First-principles data

Task: estimate the r2SCAN result for B5N2SbPAs (space group Cm) (remark: doubtful: the cell and its end members may not have kept one structure).
Answer: B5N2P2As–B5N2Sb2As mixing energy (Cm endmembers as reference) 15.82 meV atom⁻¹